## YCuSi (space group P63/mmc), crystal structure from r2SCAN
LAK results
average Fermi velocity: 4.55 ×10⁵ m/s